[r²SCAN+rVV10, from the optical spectrum] In4Sn in P3m1: free-carrier plasma energy = 8.82 eV
[HSE06] ZnSiO3 in R-3c: E_f = -2.14 eV atom⁻¹; vs experiment: ZnSiO3 (phase not stated): formation enthalpy = -1260 kJ/mol (298 K)